Calculated properties

Within r²SCAN, an O atom (bonded to 1 In, 1 Ga and 2 Zn; 3.31 Å from the defect) at interstitial H (charge +1; as a hydroxyl; nearest metals Ga at 2.5 Å, Zn at 2.5 Å, Zn at 2.9 Å, In at 3.1 Å and In at 3.4 Å) in low-density amorphous InGaZnO4 (5.24 g/cm³) (remark: such values missed their lab check; a learned potential made the glass) is found to have a C_Q (e²qQ/h) of ¹⁷O of 2.74 MHz and a ηQ of 0.41.
Within ωB97M(2)//PBE0-D3(BJ), the gas-phase reaction VI4 + H2O → VI3(OH) + HI (remark: not checked against measurements; the barrier from the reactants' complex may be much higher) is found to have an enthalpy of activation, ΔH‡, at T = 298 K for a single step, with separated reactants as the zero of enthalpy of 71.1 kJ/mol.
Within transition-state theory on r2SCAN+rVV10, tetrakis(dimethylamido)hafnium adsorbed on a full inhibitor layer of bis(dimethylamino)dimethylsilane (bound by SiMe2(NMe2)2 → SiC4H12N* + C2H6N*; 1.3 per nm²) on bare W(110) (1.48 nm² cell, gas at 10 Pa) (remark: not checked against measurements; with estimated vibrations) is found to have a log₁₀ of the equilibrium fractional surface coverage of the undissociated molecule at 250 °C, reactions excluded of -8.6.
A surface Ti atom (bonded to 7 Si, and to Cl and Al of the adsorbate; 0.1 Å above the adsorbate-free surface's top heavy atom) beside reacted AlCl3 (inserted into a surface bond) on clean C54-TiSi2(001) slab (coverage 0.64 per nm²) was studied in r2SCAN on r2SCAN+rVV10 geometries (remark: the thin slab distorts; the surface is metastable, as it has a lower form; other products may be lower), where its ground-state partial charge on Ti from Bader analysis equals 1.27 e and its QTAIM charge of Ti in the presence of the core hole, including the hole's charge equals 0.87 e.
the gas-phase dissociative electron attachment e⁻ + SiH2I2 → SiHI2 + H⁻ was studied in ωB97M-V//ωB97X-D3(BJ) (remark: not checked against measurements), where its reaction threshold energy from thermochemistry at 0 K equals 2.94 eV.
Within PBEsol, the band of the bend of NH bonded to two Si (the higher in wavenumber of 2 such; 2 modes per cell) at the reacting site before the step N-H* + MoF6 → N-MoF5* + HF on (0001)-oriented β-Si3N4 with 6.0 NH2 and 6.0 NH surface species per nm² (1.5 nm² cell) (remark: such values missed their lab check in r2SCAN+rVV10) is found to have an intensity-weighted ⟨ν̃_harm⟩ of 1190 1/cm.
Ru on Al's site at the superlattice intrinsic stacking fault on (111) in Al3Sc (scandium trialuminide) (space group Pm-3m) (with a shift of 1/3[-1-12]) was studied in RPBE on r2SCAN geometries (remark: not checked against measurements; the reference site may not be converged), where its segregation energy at the site closest to the fault plane (negative = bound) equals -0.281 eV.
a free-standing (001) film of 6 cation layers cut from brookite (Pbca) TiO2 (indexed on a 9.2 × 5.4 × 5.1 Å cell, with 7 H2O taken up on each face per 50 Å² cell) was studied in r2SCAN+rVV10 (remark: not checked against measurements; some molecules are loosely bound and turn easily; sensitive to the arrangement of H), where its unsigned vacuum potential jump ΔV_vac between opposite faces equals 0.01 eV and its IE shift vs. bare film (from bulk Ev, avg. of both faces) equals -0.62 eV.
gaseous SiH2F2⁺ (doublet, cation of: difluorosilane) was studied in ωB97X-D3(BJ), where its shortest Si–H bond length (central atom to ligand) equals 1.468 Å, its longest center-to-ligand Si–H distance equals 1.923 Å, its Si–F distance (center to ligand) equals 1.540 Å, its angle subtended at Si by two F atoms equals 117 °, its minimum F-Si-H angle equals 97 ° and its widest angle at silicon between Si–F and Si–H bonds equals 120 °.
An O atom (bonded to 3 In; 3.13 Å from the defect) at an O vacancy holding two H (charge 0; as two H on metals; the missing O was bonded to 4 In; nearest metals In at 2.1 Å, In at 2.2 Å, In at 2.7 Å, In at 3.0 Å and In at 3.5 Å) in amorphous In-Zn oxide (In:Zn = 2:1) was studied in LAK on r2SCAN geometries (remark: such values missed their lab check; a learned potential made the glass; the structure isn't a minimum in HSE06), where its C_Q (e²qQ/h) of ¹⁷O equals 5.09 MHz.
Within ωB97M-V//ωB97X-D3(BJ), the gas-phase dissociation RuMeCl2⁻ → RuCl2⁻ + CH3 (remark: not checked against measurements) is found to have a dissociation energy at 0 K of 1.75 eV.
a 3-atom Ir cluster on bare TaC(100) (unreacted with the surface) was studied in RPBE (remark: the same calculation in r2SCAN+rVV10 missed its lab check), where its energy of the heaped or upright form less the flat-lying form equals 0.76 eV.
polar orthorhombic (Pca21) Hf0.5Zr0.5O2 with Gd on 6.25% of the cation sites and compensating vacancies on 1.56% of the O sites ((111) film at +3% biaxial strain, one quasi-random Hf15Zr15Gd2O63 cell, uniform polarization reversal through the tetragonal structure) was studied in r2SCAN+rVV10 (remark: 4f levels left out), where its average volume per cation in the transition-state structure equals 34.73 Å^3 and its calculated electronic band gap (at the transition state) equals 3.9 eV.
Within r2SCAN+rVV10, the reaction O-H* + Si2Cl6 → O-Si(SiCl3)Cl2* + HCl (first ligand exchange; SiCl3 = trichlorosilyl) on α-cristobalite SiO2(101) with 4.9 single Si-OH groups per nm² (1.63 nm² cell) is found to have a zero-point vibrational contribution to the activation energy out of the adsorbed precursor state of -0.06 eV, a ZPE(TS) − ZPE(separated reactants) of -0.04 eV, a ZPE contribution to the adsorption energy of the precursor state before reaction of 0.02 eV and a ΔZPE of reaction (separated reactants → separated products) of -0.11 eV.
Within harmonic transition-state theory on r2SCAN+rVV10//rev-vdW-DF2, the surface reaction BN(CH3)2_ads → N(CH3)2_ads + B_ads on single-crystal Mo(111) (remark: the same calculation in rev-vdW-DF2 missed its lab check on barriers; a lower minimum than the products' lies just after the saddle) is found to have a log10 kb (s⁻¹ per site, unit coverages) at 300 °C of 3.3.
the aqueous reaction H2O + H8OSi4 (SMILES O[SiH]1[SiH2][SiH2][SiH2]1) → SiH(OH)2(SiH2SiH2SiH3) (undissociated molecules at 1 mol/L in pure water, no explicit solvent) was studied in DLPNO-CCSD(T)/CBS//B3LYP-D4 plus ωB97M-V/SMD solvation (remark: checked against only a few measurements), where its ΔG_rxn at 25 °C equals -123.1 kJ/mol.